[r2SCAN+SOC] Sr2Pd4SnSb3 [P-4m2], neutral Sb vacancy (4-fold site), 30-atom cell, from the pure elements (remark: doubtful: it includes the strain energy of another functional's geometry): formation energy = 1.67 eV
[optPBE-vdW] ZrAuGaSn [Pmmm], neutral Au vacancy, 32-atom cell, from the pure elements (remark: doubtful: it includes the strain energy of another functional's geometry): formation energy = 0.80 eV
[TM] La₂IrAu₃Al₄ [P4̄m2], neutral Ir-on-Al antisite defect (site 1 of 3), 30 atoms per supercell, pure elements as reference (remark: doubtful: it includes the strain energy of another functional's geometry): formation energy = 1.82 eV
[r2SCAN+SOC] Pd₆S [P3̄1c], neutral native Pd interstitial, 42-atom host supercell, Pd-rich regime (remark: doubtful: it includes the strain energy of another functional's geometry): formation energy = 2.83 eV
[r2SCAN+rVV10] Ce₅Fe₂B₆ [R3̄m], neutral Ce vacancy (14-fold site), 52 atoms per supercell, pure elements as reference (remark: doubtful: this method may have relaxed the cell to another structure than the given one): formation energy = 2.47 eV
[HSE06] Nb₄Sn₃ [I4/mmm], neutral Nb vacancy (10-fold site), 35-atom host supercell, Nb-rich regime (remark: doubtful: it includes the strain energy of another functional's geometry): formation energy = 2.23 eV
[r2SCAN] Pt2NiCu9 [Cmmm], neutral B interstitial, 24-atom cell, from the pure elements: formation energy = 0.27 eV
[PET-OMat-S (machine-learned potential)] Cs2IrPdO6 [P-3m1], neutral H interstitial, 30-atom cell, from the pure elements (remark: not the ground state): formation energy = -1.18 eV
[PBEsol] Pd₉ZnBi₂ [P4/mmm], neutral Zn-on-Bi antisite defect, 24 atoms per supercell, pure elements as reference: formation energy = 0.25 eV
[PBEsol] Sr₂YRh₄Sb₃ [P4̄m2], neutral native Sb interstitial, 30 atoms per supercell, pure elements as reference: formation energy = 0.98 eV
[PBEsol+D3(BJ)] magnesium orthogermanate (Mg₂GeO₄) [Fddd], neutral O vacancy, 28 atoms per supercell, pure elements as reference (remark: doubtful: it includes the strain energy of another functional's geometry): formation energy = 3.80 eV
[LDA] CrRh₈ [I4/mmm], neutral Cr-on-Rh antisite defect (next to 2 Cr and 10 Rh), 27-atom host supercell, Rh-rich regime (remark: doubtful: it includes the strain energy of another functional's geometry): formation energy = 0.62 eV
[r2SCAN+D3(BJ)] CsHSe [R3m], neutral H vacancy, 36-atom cell, from the pure elements (remark: doubtful: it includes the strain energy of another functional's geometry): formation energy = 1.26 eV
[PBEsol] CdHg3Zn2S6 [P3m1], neutral S vacancy (site 6 of 6), 36-atom cell, from the pure elements: formation energy = 2.19 eV
[BEEF-vdW] WMoVSe₆, neutral Mo-on-Se antisite defect (next to 2 Mo and 1 W) in a sheet, 27 atoms per supercell, pure elements as reference (remark: doubtful: it includes the strain energy of another functional's geometry): formation energy = 3.76 eV
[HSE06] Tl₂InBiBr₆ [R3], neutral native Br interstitial, 30 atoms per supercell, pure elements as reference (remark: doubtful: it includes the strain energy of another functional's geometry): formation energy = -0.19 eV